When N at a vacancy of Al near Al on Hf's site in HfAl (No. 63) is calculated with RPBE (remark: not checked against measurements), the formation energy relative to that of interstitial N next to a vacancy of Hf is -0.39 eV.